| formula | space group | functional | result |
|---|---|---|---|
| N2 Ni1 Y2 | I4/mmm, No. 139 | r2SCAN | bulk modulus B0 153 GPa |
| CH6N5NaO3 | C2/c, No. 15 | r2SCAN+rVV10 | volume per atom 9.5 Å3/atom |